We ran r2SCAN on Zr4AsN2S (P-6m2) and found that its CIELAB lightness L* is 78, its CIELAB red-green coordinate a* is 3, its CIELAB b* is -1 and its CIELAB chroma C* is 3.